Formula	Space group	Case	Functional	net magnetic moment of the simulation cell (spin only) [μB]	max. atomic spin moment ms [μB]
MgBi2O6	P42/mnm	Na substituting for Bi, 1 in 8	r²SCAN+rVV10	4	0.798